PBEsol predicts that cation-codoped polar orthorhombic Hf₀.₅Zr₀.₅O₂ containing Sr (3.12% of cation sites) and Ta (6.25% of cation sites) (stress-free, one quasi-random Zr15Hf14Ta2SrO64 cell, uniform polarization reversal through the tetragonal structure) (remark: not checked against measurements) has a polarisation switching barrier of 50.3 meV per formula unit, a ΔE(reversed − initial), same dopant site occupancy of -5.6 meV per formula unit and a half the switched polarization along c of 54.3 μC/cm².